Computed values

Within DFT (PBEsol), the (100) rutile-type CrO₂ surface (11.0 Å thick layer) is found to have a ⟨d_NN⟩ of 1.841 Å, a vertical distance between the film's topmost and bottommost nuclei of 10.63 Å and a minimum distance between any two atoms of 1.759 Å.
The (100) surface of SrZrO3 [Pnma] (11.6 Å film) was studied in DFT (PBEsol), where its ⟨d_NN⟩ equals 2.111 Å, its vertical distance between the film's topmost and bottommost nuclei equals 10.59 Å and its minimum distance between any two atoms equals 1.926 Å.
Within rev-vdW-DF2, a sheet of CuAlSe2 [Amm2] (3 layers) is found to have a ⟨d_NN⟩ of 2.502 Å, a thickness d from the bottommost to the topmost atom of 16.20 Å and a mean layer spacing of 6.507 Å.
The (100) surface of Cd5SSe4 [Imm2] (4.3 Å film) was studied in r2SCAN meta-GGA, where its ⟨d_NN⟩ equals 2.534 Å, its vertical distance between the film's topmost and bottommost nuclei equals 2.744 Å and its minimum distance between any two atoms equals 2.460 Å.
A sheet of ZrTiBr2 [P3m1] (3 layers) was studied in PBE+D3(BJ), where its ⟨d_NN⟩ equals 2.685 Å, its thickness d from the bottommost to the topmost atom equals 24.70 Å and its mean layer spacing equals 9.318 Å.
Within DFT (PBE), the (100) orthorhombic PdSi surface (11.2 Å thick layer) is found to have a ⟨d_NN⟩ of 2.435 Å, a vertical distance between the film's topmost and bottommost nuclei of 10.19 Å and a minimum distance between any two atoms of 2.388 Å.
the (001) wolframite-type MnMoO₄ surface [P2/c] (5.0 Å thick layer) was studied in DFT (PBE) (remark: not the ground state), where its ⟨d_NN⟩ equals 1.813 Å, its vertical distance between the film's topmost and bottommost nuclei equals 4.288 Å and its minimum distance between any two atoms equals 1.778 Å.
Within DFT (PBEsol), the (112̄0) GeN₂Zn surface [P3m1] (4.8 Å thick layer) is found to have a ⟨d_NN⟩ of 1.832 Å, a vertical distance between the film's topmost and bottommost nuclei of 3.419 Å and a minimum distance between any two atoms of 1.742 Å.
Within r2SCAN meta-GGA, the (100) HfS₄Zr surface [I4̄m2] (5.1 Å thick layer) is found to have a ⟨d_NN⟩ of 2.415 Å, a vertical distance between the film's topmost and bottommost nuclei of 2.942 Å and a minimum distance between any two atoms of 2.340 Å.
the (010) HfO₈TiW₂ surface [Cmmm] (10.3 Å thick layer) was studied in DFT (PBEsol), where its ⟨d_NN⟩ equals 1.957 Å, its vertical distance between the film's topmost and bottommost nuclei equals 9.949 Å and its minimum distance between any two atoms equals 1.852 Å.
Within rVV10, an isolated sheet of GeMgO₄Sn₂ [Pm] (2-layer-thick film) is found to have a ⟨d_NN⟩ of 2.063 Å, a thickness d from the bottommost to the topmost atom of 7.225 Å and a mean layer spacing of 4.771 Å.
Within DFT (PBEsol), the (10-10) surface of α-AlF3 [R-3c] (7.1 Å film) is found to have a ⟨d_NN⟩ of 1.726 Å, a vertical distance between the film's topmost and bottommost nuclei of 8.321 Å and a minimum distance between any two atoms of 1.638 Å.
The (100) surface of TiZnTe4 [P2/m] (5.9 Å film) was studied in DFT (PBEsol), where its ⟨d_NN⟩ equals 2.669 Å, its vertical distance between the film's topmost and bottommost nuclei equals 3.765 Å and its minimum distance between any two atoms equals 2.613 Å.
the (001) FeB-type SiTi surface [Pnma] (5.0 Å thick layer) was studied in DFT (PBE), where its ⟨d_NN⟩ equals 2.472 Å, its vertical distance between the film's topmost and bottommost nuclei equals 4.354 Å and its minimum distance between any two atoms equals 2.386 Å.
Within DFT (PBE), the (112̄0) CeO₃Sr surface [P3m1] (3.9 Å thick layer) is found to have a ⟨d_NN⟩ of 2.156 Å, a vertical distance between the film's topmost and bottommost nuclei of 2.285 Å and a minimum distance between any two atoms of 2.086 Å.
the (010) InS surface [Pnnm] (5.3 Å thick layer) was studied in DFT (PBE), where its ⟨d_NN⟩ equals 2.657 Å, its vertical distance between the film's topmost and bottommost nuclei equals 2.811 Å and its minimum distance between any two atoms equals 2.657 Å.
the (001) Al₄Ni₃ surface [C2/m] (9.1 Å thick layer) was studied in DFT (PBEsol), where its ⟨d_NN⟩ equals 2.379 Å, its vertical distance between the film's topmost and bottommost nuclei equals 7.417 Å and its minimum distance between any two atoms equals 2.342 Å.
Within DFT (PBEsol), an isolated sheet of HfPt₃S₃Se₃Te₂ is found to have a ⟨d_NN⟩ of 2.478 Å, a thickness d from the bottommost to the topmost atom of 3.342 Å, a lattice constant a of 3.695 Å, a lattice parameter b of 12.51 Å, an average nearest-neighbor distance around Se (CN = 3) of 2.551 Å and an average nearest-neighbor distance around Te (CN = 3) of 2.685 Å.
Within DFT (PBEsol), the (111) L12 Mg₃Sn surface (10.3 Å thick layer) is found to have a ⟨d_NN⟩ of 3.124 Å, a vertical distance between the film's topmost and bottommost nuclei of 7.745 Å and a minimum distance between any two atoms of 3.119 Å.
Within DFT (PBE), the (010) HfSi₄Ti surface [Amm2] (5.4 Å thick layer) is found to have a ⟨d_NN⟩ of 2.522 Å, a vertical distance between the film's topmost and bottommost nuclei of 3.919 Å and a minimum distance between any two atoms of 2.379 Å.
Within DFT (PBEsol), the (001) rock-salt FNa surface [Fm3̄m] (9.3 Å thick layer) is found to have a ⟨d_NN⟩ of 2.311 Å, a vertical distance between the film's topmost and bottommost nuclei of 6.973 Å and a minimum distance between any two atoms of 2.305 Å.
Within DFT (PBEsol), the (101̄0) wurtzite AsIn surface [P6₃mc] (14.9 Å thick layer) is found to have a ⟨d_NN⟩ of 2.613 Å, a vertical distance between the film's topmost and bottommost nuclei of 13.01 Å and a minimum distance between any two atoms of 2.552 Å.
Within DFT (PBEsol), the (100) AgCeSb₂ surface [P4/nmm] (8.7 Å thick layer) is found to have a ⟨d_NN⟩ of 2.924 Å, a vertical distance between the film's topmost and bottommost nuclei of 6.822 Å and a minimum distance between any two atoms of 2.706 Å.
Within r2SCAN meta-GGA, the (001) surface of YSc2N3 [Cmcm] (4.7 Å film) is found to have a ⟨d_NN⟩ of 2.136 Å, a vertical distance between the film's topmost and bottommost nuclei of 2.556 Å and a minimum distance between any two atoms of 2.081 Å.